crystal & symmetry & system & theory & remark & result \\
\hline
MoC & P-6m2 & V migration by the vacancy mechanism, on Mo's site, paired with a vacancy of Mo & optB86b-vdW on r2SCAN geometries & not checked against measurements; activation energies built on it missed their lab check & migration energy in the (001) plane 2.93 eV; upper limit on the migration energy for diffusion in all three dimensions 3.35 eV; highest saddle-point energy for solute jumps, relative to the most stable solute–vacancy pair 2.37 eV \\
fluorinated m-HfO$_2$($\bar{1}$11) with 18.3 F/nm² & - & ligand transfer F* + CF3COOH → CF3COO* + HF, which hands CF3COO to a top Hf atom (originally bonded to 5 F and 3 O), periodic surface cell, 1.31 nm² in area & r2SCAN+rVV10 & not checked against measurements; the starting site has a lower form; the surface is metastable, as it has a lower form & E$_{ads}$ before reaction (negative = bound) -1.24 eV \\
InF3(01-12) & - & ligand transfer F* + GaCl3 → Cl* + GaFCl2, which hands Cl to a top In atom (originally bonded to 6 F), 1.17 nm² cell & r2SCAN+rVV10 & not checked against measurements & E$_{ads}$ before reaction (negative = bound) -1.81 eV; ΔE (separated reactants → separated products) 0.03 eV; reaction energy from the separated reactants to the adsorbed products, before desorption -1.19 eV; desorption energy of the volatile product 1.22 eV \\
gaseous Pt(SiH3)2(CH3)2(CO)2 & - & - & ωB97X-D3(BJ) & - & μ 2.42 D \\
a-Si:H with C_H = 10 at.% (simulation cell: H$_{12}$Si$_{108}$) & - & reaction Si-H + HBr → Si-Br + H2 of one molecule with one Si-H bond, one typical site, bond length 1.5 Å, first shell of attacked Si: H 1.50 Å, Si 2.33 Å, Si 2.35 Å, Si 2.48 Å, first shell of leaving H: 1 Si & r2SCAN+rVV10 & not checked against measurements; a learned potential made the glass; some cells of the glass have a lower form & energy of the molecular precursor state relative to the gas-phase molecule plus the empty glass 1.13 eV \\
amorphous In-Ga-Zn-O (In:Ga:Zn = 2:1:2) & - & In atom (bonded to 6 O at 2.12 to 2.32 Å), defect-free, melt-quenched sample 7 & LAK on r2SCAN geometries & such values missed their lab check, which had only other elements; a learned potential made the glass & indium-115 quadrupolar coupling C_Q 85 MHz \\
reaction Si2H6* → SiH3SiH2* + H* on Si-terminated C54-TiSi2(111) precovered with 3.9 (Cp) per nm² & - & slab area 1.82 × 10⁻¹⁴ cm² per cell & harmonic transition-state theory on r2SCAN+rVV10//rev-vdW-DF2 & the same calculation in rev-vdW-DF2 missed its lab check on clean surfaces' barriers; the layer has a lower arrangement that the search missed; the saddle has no imaginary mode on a rigid slab; getting through the layer probably has a higher barrier & 200 °C forward rate constant, log10(k/s⁻¹) 3.4; 300 °C forward rate constant, log10(k/s⁻¹) 4.6; 400 °C forward rate constant, log10(k/s⁻¹) 5.4; log10 of the reactive uptake coefficient at 300 °C, excluding site blocking by the layer -8.0 \\
α-aluminum(III) oxide & - & N–Mg defect pair ($\mathrm{N_{O}}$–$\mathrm{Mg_{Al}}$), charge 0, spin 1, about C1 symmetry, nucleus: Al with 5 O at 1.80 to 1.94 Å and 1 N at 2.25 Å, 2.25 Å from the atom with the most spin & DD-PBE0 on HSE06 geometries & the isotropic part lacks core polarization & a$_{iso}$(²⁷Al) -11.0 MHz; b(²⁷Al) = (A$_∥$ − A$_{iso}$)/2 2.27 MHz \\